Simulation summary

Sr3Au3Al (C2/m) | r2SCAN meta-GGA | NN Au–Al separation: 2.57 angstrom | minimum Au–Au interatomic distance: 2.91 angstrom | NN Sr–Au separation: 3.21 angstrom
Y2Pt2Au (P4/mbm) | r2SCAN meta-GGA | NN Y–Pt separation: 2.81 angstrom | NN Pt–Au separation: 2.97 angstrom